Calculated properties

formula; symmetry; system; method; remark; result
pre-reaction complex of the gas-phase ligand exchange WH(O)Cl₃ + AlH₃ → WH₂(O)Cl₂ + AlH₂Cl; -; singlet spin state; PW6B95-D3(BJ)//ωB97X-D3(BJ); not checked against measurements; enthalpy at 298 K with respect to the infinitely separated reactants -115.5 kJ/mol
ZrN; Fm-3m; in shear on (001) along [100], other stresses relaxed; RPBE; -; "shear stress based on instantaneous area at a shear strain γ of 1.4% 1.62 GPa; shear stress based on instantaneous area at a shear strain γ of 3.5% 4.04 GPa; shear stress based on instantaneous area at a shear strain γ of 7% 8.23 GPa; shear stress based on instantaneous area at a shear strain γ of 10.5% 12.6 GPa; shear stress based on instantaneous area at a shear strain γ of 14% 17.1 GPa; shear stress based on instantaneous area at a shear strain γ of 17.5% 21.3 GPa"
CH₃OH* → CH₂OH* + H* on Ru(0001) at a MeCp precoverage of 1.9 nm⁻²; -; 1.59 nm² surface supercell; RPBE//rev-vdW-DF2; not checked against measurements; reaction energy with each species adsorbed separately 0.07 eV
cubic AlAs; -; Al vacancy defect, total spin moment of 2 μB in the -1 charge state and 1 μB in the -2 charge state; DD-r2SCAN; "the spin is unsure; the carrier changes its orbital on the way; from an extrapolated curve; such barriers missed their lab check, and real ones can be far lower"; ΔEb for hole capture, q = -2 (classical, from potential energy curves along the configuration coordinate) 1.10 eV
protonolysis reaction MoF₅ + HN(CH₃)₂ → Mo(N(CH₃)₂)F₄ + HF in the gas phase; -; -; PBE0-D3(BJ)//ωB97X-D3(BJ); the same calculation in ωB97M-V missed its lab check on transition metals' reaction enthalpies; enthalpy of reaction at 298 K -56.9 kJ/mol
wurtzite GaN; -; Sc replacing Ga paired with a Ga vacancy defect, charge -1, spin 1, about Cs symmetry, nucleus: N with 2 Ga at 1.85 Å and 1 Sc at 1.97 Å, 3.4 Å from the atom with the most spin; HSE06; -; p-orbital spin population in the atom's PAW sphere 0.054 electrons
Al_2 cluster on TiN(111) with F at 100% of the next-layer N sites; -; lowest-energy flat-lying configuration; r2SCAN+rVV10; an idealized termination; "shortest Al-Al distance in the cluster 2.99 Å; minimum distance to surface F atoms 1.97 Å; Bader charge transfer from the cluster to the support (positive when the cluster loses electrons) 1.08 e; sum of the Hirshfeld spin moments of the cluster atoms 0.8 μB; cluster–support adhesion energy, E_adh (gas-phase cluster fixed in the adsorbed geometry as reference, positive for binding) 0.80 eV"
amorphous form of Ga₂O₃; -; O atom (neighbours Ga at 1.81 Å (which has 4 O), Ga at 1.84 Å (4 O), Ga at 2.03 Å (5 O)), defect-free quenched configuration #7; r2SCAN; "not checked against measurements; a learned potential made the glass"; initial-state O 1s core-level binding energy shift relative to the O average in the defect-free film 0.44 eV
oxidation of the Si-Si bond in the silicon cluster model SiH(OH)₂-SiH₃ by H₂O₂ in aqueous solution; -; 3 further explicit waters, etchant at 1 mol/L, a second alternative to the lowest path found, multistep oxidation; PBE0-D3(BJ)/SMD//B3LYP-D4; this method missed its lab check; largest free energy barrier at 25 °C measured from the reactants or any preceding minimum 81.7 kJ/mol
4H-SiC; -; Mg replacing Si paired with interstitial C, 4H polytype, charge -1, spin 1/2, on the quasi-cubic site of Si, about Cs symmetry, nucleus: C with 4 Si at 1.86 to 1.90 Å, 3.03 Å from the atom with the most spin, mean of 2 alike; HSE06; -; "¹³C hyperfine tensor eigenvalue with the smallest absolute value 9.66 MHz; ¹³C hyperfine principal value A2 (intermediate in magnitude) 9.74 MHz; ¹³C hyperfine tensor eigenvalue with the largest absolute value 15.2 MHz; core-polarization correction to the ¹³C Fermi-contact hyperfine coupling -1.49 MHz"
initially bare α-Al2O3(0001), then modified (added HF: 0.7 per nm²); -; recoil ejection of F from the surface, 1.37 nm² slab at 0 K, outermost F launched along the outward normal, 1 bond to substrate Al; PBEsol on r2SCAN geometries; not checked against measurements; unrelaxed binding energy of F (cost of removal as a neutral atom, all atoms fixed) 7.55 eV
Zr-doped PbTiO₃ perovskite (1 Zr replacing Ti per 8 f.u.); -; space group P4mm, zero stress, pseudocubic axes with a ≤ b ≤ c; r2SCAN+rVV10; "this method missed its lab check; functionals give different forms of the perovskite cell; the cell is polar, so this may be a frozen ferroelectric's response"; "soft-mode frequency along the a axis 82 cm^-1; ω_soft (E ∥ b) 82 cm^-1; soft TO mode frequency for E ∥ c 152 cm^-1; Δε_soft/ε_ion along a 0.61; ratio of the soft-mode dielectric strength to the ionic permittivity along b 0.61; relative weight of the soft mode in the phonon part of the permittivity (E ∥ c) 0.47"